Ca$_{4}$Ge$_{4}$O$_{20}$Ti$_{3}$Zr [No. 2] | r2SCAN meta-GGA | bulk modulus 116 GPa
Sc2SiS [Cmcm] | r2SCAN meta-GGA | bulk modulus 104 GPa
CrV$_{2}$W [No. 216] | r2SCAN meta-GGA | bulk modulus 244 GPa
CuGaCl4 [P-42c] | r2SCAN meta-GGA | bulk modulus 14 GPa
La$_{2}$Te [No. 139] | DFT (PBEsol) | bulk modulus 61 GPa
SrMg2Au [Cmcm] | r2SCAN meta-GGA | bulk modulus 38 GPa
Cu$_{7}$Ge [No. 225] | r2SCAN meta-GGA | bulk modulus 154 GPa
BiInS$_{2}$ [No. 26] | r2SCAN+rVV10 | bulk modulus 35 GPa
SSeW [No. 164] | r2SCAN+rVV10 | bulk modulus 53 GPa
SbSn$_{5}$Te$_{4}$ [No. 166] | r2SCAN+rVV10 | bulk modulus 49 GPa
Ac$_{5}$Ir$_{2}$O$_{12}$ [No. 12] | r2SCAN meta-GGA | bulk modulus 129 GPa
As$_{3}$Ni$_{4}$Sn [No. 187] | r2SCAN meta-GGA | bulk modulus 142 GPa
Mn3PaO6 [P1] | r2SCAN meta-GGA | bulk modulus 121 GPa
KCu2VS4 [Ama2] | r2SCAN+rVV10 | bulk modulus 31 GPa
In$_{4}$La [No. 65] | r2SCAN meta-GGA | bulk modulus 51 GPa
Al$_{3}$N$_{4}$Sc [No. 8] | r2SCAN meta-GGA | bulk modulus 187 GPa
Al$_{6}$IrO$_{12}$ [No. 148] | r2SCAN meta-GGA | bulk modulus 240 GPa
stillwellite-type BBaO$_{5}$P | r2SCAN meta-GGA | bulk modulus 89 GPa
Al$_{2}$GdNi [No. 63] | r2SCAN meta-GGA | bulk modulus 92 GPa
BaCo$_{4}$La$_{8}$ [No. 87] | r2SCAN meta-GGA | bulk modulus 29 GPa
SbSc$_{5}$Se$_{4}$ [No. 71] | r2SCAN+rVV10 | bulk modulus 86 GPa
O$_{12}$ScY$_{7}$ [No. 15] | r2SCAN meta-GGA | bulk modulus 151 GPa
In$_{3}$Sc$_{7}$ [No. 71] | DFT (PBEsol) | bulk modulus 70 GPa
Na$_{2}$O$_{4}$SnZn [No. 10] | r2SCAN+rVV10 | bulk modulus 115 GPa
Se$_{4}$SiZn$_{2}$ [No. 121] | r2SCAN meta-GGA | bulk modulus 43 GPa
HfSi$_{2}$ [No. 70] | r2SCAN meta-GGA | bulk modulus 141 GPa
In$_{3}$Nb$_{12}$Ta [No. 202] | r2SCAN meta-GGA | bulk modulus 164 GPa
Ag$_{2}$FeSe$_{4}$Sn [No. 121] | r2SCAN meta-GGA | bulk modulus 53 GPa
Ni3GeH [Pm-3m] | r2SCAN+rVV10 | bulk modulus 215 GPa
LiInGe2O6 [C2/c] | r2SCAN meta-GGA | bulk modulus 93 GPa
KMgP [No. 129] | r2SCAN meta-GGA | bulk modulus 33 GPa
Ba$_{2}$LiO$_{6}$Ru [No. 225] | r2SCAN meta-GGA | bulk modulus 96 GPa